Simulation summary

Calculations on Cu2O (Pn-3m) (+1.5% biaxial strain in the (001) plane) with DFT (PBE) yield a strain energy of 0.793 meV atom⁻¹ and an avg. in-plane stress (+ = tension) of 0.693 GPa. With DFT (PBE), we obtain for rhombohedral LaYAl2O6 (R32) ((0001) in-plane biaxial strain of +1%) a strain energy of 2.702 meV atom⁻¹ and an avg. in-plane stress (+ = tension) of 4.271 GPa. With DFT (PBE), we obtain for monoclinic ordered Mg0.5Zn0.5S (Cm) (+2.4% (001) biaxial strain, out-of-plane dimension fixed) a strain energy of 10.50 meV atom⁻¹ and an avg. in-plane stress (+ = tension) of 3.161 GPa. Calculations on Mg3PAs (Pmm2) (+3% biaxial strain in the (010) plane, other dimensions held) with SevenNet-l3i5 (machine-learned potential) yield a strain energy of 15.93 meV atom⁻¹ and an avg. in-plane stress (+ = tension) of 3.454 GPa. Calculations on tetragonal perovskite potassium niobium oxide (+2.25% (001) biaxial strain, out-of-plane dimension fixed) with DFT-LDA yield a strain energy of 17.94 meV atom⁻¹ and an avg. in-plane stress (+ = tension) of 10.14 GPa. Calculations on orthorhombic ordered Ta0.5Nb0.5As0.5P0.5 (Imm2) ((001) in-plane biaxial strain of +1%) with PET-MAD-S 1.6 (machine-learned potential) yield a strain energy of 3.177 meV atom⁻¹ and an avg. in-plane stress (+ = tension) of 3.034 GPa. Calculations on FeSi-type ruthenium monosilicide (+1.5% (110) biaxial strain, out-of-plane dimension fixed) with RPBE yield a strain energy of 8.471 meV atom⁻¹ and an avg. in-plane stress (+ = tension) of 6.539 GPa. Calculations on smithsonite (zinc(II) carbonate) ((0001) in-plane biaxial strain of +1.6%) with DFT (PBEsol) yield a strain energy of 4.190 meV atom⁻¹ and an avg. in-plane stress (+ = tension) of 4.450 GPa.